First-principles data

crystal  space group  theory  fractional change in magnetic moment per fractional change in volume  bulk modulus −V(∂P/∂V) [GPa]
Ni₅Y  P6/mmm, #191  r²SCAN  1.33  164
Cu2Cr3TaS8  R-3m  r²SCAN  0.44  96.5
RhNi₄Co₃  C2/m, #12  r²SCAN  0.65  222
In₄Ba₇  P6̄m2, #187  r²SCAN  2.51  18.8